BiSbS₃ in P2₁/m, 2D sheet, layer count 1 by PBE+D3(BJ) -> energy of cleavage 0.34 J m-2
B2 ScRu in Pm-3m, (110) surface, 13.4 Å film by DFT-PBEsol -> average DOS within approximately ±0.2 eV of the Fermi level 0.849 states/eV per atom
BaBiO₂Br(100) slab in I4mm, 6.1 Å thick film by DFT-HSE06 -> ionization energy 5.46 eV
Cd₂ZnSSe₂(100) slab in I4̄m2, 10.5 Å thick film by HSE06@PBE -> computed E_g^dir 2.246 eV
MgHfZrO₅ in Amm2 by DFT-PBE (remark: doubtful) -> orientationally averaged effective hole mass (harmonic average) 1.118 m0
WSSe in P-6m2, neutral Se vacancy, 24-atom cell by rev-vdW-DF2 -> mean outward NN displacement Δr around the defect -0.081 Å, largest displacement of a host atom 0.102 Å
ordered Li₂Si₁.₅Ge₀.₅O₅ in P1 by WC (remark: doubtful: it includes the strain energy of another functional's geometry) -> E_mix (ref. Li₂Si₂O₅ and Li₂Ge₂O₅, both Ccc2) 4.404 meV/atom
ordered Si₂.₅Ge₀.₅N₄ in Pm, neutral point defect V_Si (site 3 of 5), vs. pure elements, 28 atoms/cell by PBEsol+D3(BJ) (remark: doubtful: it includes the strain energy of another functional's geometry) -> energy of formation 12.13 eV
Nb₃Mo₄(110) slab in C2/m, 8.7 Å thick film by DFT-PBE -> computed bandgap energy 0.00 eV
zinc-blende SnC in F-43m by MACE-MPA-0 (machine-learned potential) -> compression modulus 134 GPa
ordered CsGeI₀.₅ClBr₁.₅ in P1 by PET-OMat-S+D3(BJ) (machine-learned potential) -> compression modulus 13 GPa
ordered MoVSe₀.₅Te₃.₅ in P3m1, neutral point defect v_Te (site 6 of 7), 36-site supercell by r²SCAN+rVV10 -> mean outward NN displacement Δr around the defect 0.490 Å, largest displacement of a host atom 1.696 Å
SiO₂(010) slab in Pna2₁, 14.2 Å thick film by DFT-PBE -> conduction band minimum below the vacuum level 4.29 eV; vs lab value: SiO2 (amorphous): electron affinity = 0.9 eV (298 K)
Co(111) slab in Fm3̄m, 4.0 Å thick film by DFT-PBEsol (remark: doubtful) -> workfunction 4.26 eV; vs lab value: Co (fcc, Fm-3m): work function = 5 eV
CoSi₂ in R3̄m, point defect Au_Co, (111)-oriented, in-plane biaxial strain of -1%, 1 of 8 sites doped by DFT (LDA) -> average DOS within approximately ±0.4 eV of the Fermi level 0.283 states/eV per atom
ScCu2InO4 in P-3m1, neutral In-on-Cu antisite, 32-atom cell, from the pure elements by SevenNet-l3i5 (machine-learned potential) -> energy of formation 0.17 eV